Calculated properties

r2SCAN run on ordered PbSi₀.₅Ge₀.₅C (P3m1) (remark: doubtful: the cell and its end members may not have kept one structure) finished: E_mix (ref. Pb₂SiGe₃ and Pb₂SiC₃, both P3m1) = -71.71 meV/atom